In₉Au₄Nd₁₁ (space group Cmmm)
functional: DFT-r2SCAN
width of the hyperbolic range of photon energy: 0.00 eV
chroma C*: 1
lightness L*: 79
redness a*: 0.00
yellowness b*: -1
least plasma energy over polarisations: 1.41 eV

CuHf₂Si₄ (space group Cmcm), (131) face
functional: DFT-r2SCAN
surface energy: 1.90 J/m²

InAu₄Sb₃ (space group Cmmm), (111) face
functional: r2SCAN+rVV10
surface energy: 0.77 J/m²

Ba8HfTi7O24 (space group I4mm)
functional: r2SCANh
calculated band gap with spin-orbit coupling: 3.11 eV
density: 6.35 g/cm³
energy above competing phases: 6 meV/atom

Ni₄Ca₄Ge₃ (space group Cmcm)
functional: DFT-r2SCAN
density: 4.83 g/cm³
energy above competing phases: -10 meV/atom
cohesive energy: 4.04 eV/atom
states at Fermi level: 0.42 per eV per atom

WNa₆P₄ (space group P6₃mc)
functional: DFT-r2SCAN
volume: 23.4 Å³ per atom

Ga₃AgAs₂Te₂ (space group P4̄m2)
functional: DFT-HSE06
calculated least direct gap: 0.76 eV
calculated band gap with spin-orbit coupling: 0.60 eV

NaIn2Ga (space group P4/mmm), (112) surface
functional: r2SCAN+rVV10
surface energy: 0.55 J/m²

HfMoN2 (space group Pnma)
functional: DFT-r2SCAN
volume: 10.8 Å³ per atom

InIr₂Sr₂ (space group C2/c), (110) face
functional: DFT-r2SCAN
work function: 2.26 eV

Zn2SnS4 (space group I-4), carriers: holes
functional: a thermal average over PBEsol's bands (fitted to HSE06's, with spin-orbit coupling)
holes' conductivity mass on HSE06's bands: 1.028 mₑ

Ag₂Sc (space group I4/mmm)
functional: DFT-r2SCAN
volume: 18.6 Å³ per atom

MnSrCl₄ (space group I4₁/a)
functional: r2SCAN+U+rVV10
density: 3.04 g/cm³
energy above competing phases: 23 meV/atom

Ni₂FeB (space group Pnma)
functional: DFT-r2SCAN
ratio of the second-greatest to the greatest of the three principal plasma energies: 0.95
share of sunlight that a flat surface absorbs: 37 %
transmittance of daylight through a film 10 nm thick: 20 %
plasmonic quality −ε1/ε2 at 633 nm: 0.13
reflectance at 633 nm: 60 %
contrast of the reflectance between polarisations at 633 nm: 3 points

ordered AgIn₀.₅Ga₀.₅Te₂ (space group I4̄)
functional: DFT-r2SCAN
lattice thermal conductivity in its best direction at 300 K by the Boltzmann equation in r2SCAN: 1.72 W/(m K)
rise in the lattice thermal conductivity in r2SCAN at 300 K with one isotope of each element: 0.35 %

Nb₄Sr₅O₁₅ (space group P3̄m1)
functional: DFT-r2SCAN
magnetic moment: 0.00 μB per atom

In₄Au₃Ca₂Si₂ (space group Cmmm)
functional: DFT-r2SCAN
bulk modulus: 74 GPa

NaAgGa2O4 (space group I-4)
functional: AMSET without the carriers' screening of phonons (r2SCAN's bands fitted to HSE06's, with spin-orbit coupling)
mobility of electrons at 900 K by AMSET: 13 cm²/(V s)
peak power factor with electrons at 900 K by AMSET: 2.7 μW/(cm K²)
Seebeck coefficient with 10¹⁹ electrons per cm³ at 900 K by AMSET: -287 μV/K
peak figure of merit with electrons at 900 K for an assumed lattice: 0.20
mobility of electrons at 900 K by AMSET along the second-best axis: 13 cm²/(V s)
rate at which polar phonons scatter electrons in the pure crystal at 900 K: 364.6 per ps

Sr8PtN4 (space group R-3m)
functional: r2SCAN+rVV10
magnetic moment: 0.00 μB per atom

CuHg2InSe4 (space group I-4), temperature: 300
functional: Boltzmann equation in PET-MAD, on a structure that the potential relaxed and DFT didn't
share of the lattice thermal conductivity that is tunnelling between modes at 300 K by the Boltzmann equation in a learned potential: 12.11 %
share of the heat-carrying phonons' scattering that is by four-phonon collisions at 300 K by the Boltzmann equation in a learned potential: 34.8 %
free path beyond which half of the heat is carried at 300 K by the Boltzmann equation in a learned potential: 21.4 nm
lattice thermal conductivity along a at 300 K by the Boltzmann equation in a learned potential: 0.71 W/(m K)
lattice thermal conductivity along b at 300 K by the Boltzmann equation in a learned potential: 0.71 W/(m K)
lattice thermal conductivity along c at 300 K by the Boltzmann equation in a learned potential: 0.82 W/(m K)

Sn₃InMg₂ (space group Cmmm)
functional: DFT-r2SCAN
formation energy: 0.00 eV per atom

Pd₁₂Mn₃Ta (space group I4/mmm)
functional: DFT-r2SCAN
formation energy: -0.38 eV per atom

V₆Fe₄Mn₃O₂₄ (space group P1̄)
functional: Boltzmann equation in r2SCAN+U
remark: without scattering by spins
ratio of the best direction's lattice thermal conductivity to the worst's at 300 K by the Boltzmann equation in r2SCAN+U: 1.35
lattice thermal conductivity in its worst direction at 300 K by the Boltzmann equation in r2SCAN+U: 1.47 W/(m K)
mean lattice thermal conductivity in r2SCAN+U at 300 K: 1.73 W/(m K)

RhTi₃C₂ (space group P6₃/mmc)
functional: linear response in r2SCAN
electron-phonon coupling λ: 0.25